Calculated properties

formula & space group & case & functional & remark & E$_b$ of one added Cu atom [eV] \\
\hline
Al3CrVSiO12 & P-1 & interstitial Cu & r2SCAN & may include the filling of a band & 0.05 \\
Cd$_3$Te$_2$Se & Cc & $\mathrm{Cu_{i}}$ & r2SCAN+rVV10 & in a cell of 12 atoms, may include the filling of a band & -2.04 \\
Ca2Sb2O7 & Fd-3m & interstitial Cu & r2SCAN & may include the filling of a band & -2.53 \\
Cd$_{14}$SnSe$_{16}$ & Cm & $\mathrm{Cu_{i}}$ & r2SCAN+rVV10 & may include the filling of a band & 0.12 \\